V2RhPt9 (P4/mmm) by r2SCAN + SOC => magnetic anisotropy constant K -0.85 MJ/m³, anisotropy energy E_ani -0.47 meV per magnetic atom, spin-only saturation magnetization μ₀M_s 0.11 T